First-principles data

According to HSE, YZnPO (#166) has a computed lowest direct bandgap of 2.10 eV.
At the HSE level, BaCaSi (#62) shows a computed lowest direct bandgap of 0.66 eV.